Computed values

When AgGeSeS2 [C2/m] is calculated with r2SCAN+D3(BJ), the shortest distance from Ag to its first shell of neighbours is 2.495 Å and the longest distance from Ag to its first shell of neighbours is 2.597 Å.
When monoclinic Ag2Au3 [C2/m] is calculated with DFT (r2SCAN), the shortest distance from Ag to its first shell of neighbours is 2.894 Å and the longest distance from Ag to its first shell of neighbours is 2.927 Å.